* ZrV2O6 in Pbcn: r²SCAN+U formation energy from the elements -2.91 eV atom⁻¹